tetragonal Bi3Y2SbO8Br2 in I4mm
functional: r²SCAN
volume: 17.1 Å³/atom

orthorhombic ordered W0.5Mo0.5Si2(110) in Cmme, 5.9 Å thick layer
functional: GGA-PBEsol
surface energy: 2.75 J/m2